crystal  space group  theory  result
intermetallic Ta₄V₃W₆Al₃  Pmm2, No. 25  r2SCAN meta-GGA  volume 15.7 Å³ per atom
GdNiAl  P-62m  r2SCAN meta-GGA  calculated E_gap 0.00 eV